compound & space group & method & formation energy [eV/atom] \\
\hline
MoMn2Al & Fm-3m & PET-OMat-S (machine-learned potential) & -0.22 \\